compound  symmetry  method  result
Ti2NbRu3  P4/mmm  DFT-PBE  density of states within about 0.2 eV of the Fermi level 0.591 states/eV per atom
gamma-TiAl  P4/mmm  DFT-r2SCAN  density of states within about 0.2 eV of the Fermi level 0.795 states/eV per atom; mean Fermi velocity 4.096 10⁵ m/s; Drude plasma energy (mean over directions) 4.983 eV; Drude plasma energy (in the basal plane) 5.175 eV; Drude plasma energy (along c) 4.577 eV; resistivity times mean free path, ρλ (mean over directions) 9.152 10⁻¹⁶ Ω m²
MoTa  Cmmm, #65  DFT-r2SCAN  density of states within about 0.2 eV of the Fermi level 0.688 states/eV per atom; mean Fermi velocity 6.769 10⁵ m/s; Drude plasma energy (mean over directions) 7.900 eV; resistivity times mean free path, ρλ (mean over directions) 6.412 10⁻¹⁶ Ω m²
HfMoSi  P3m1, #156  DFT-PBE  density of states within about 0.2 eV of the Fermi level 0.550 states/eV per atom; mean Fermi velocity 3.921 10⁵ m/s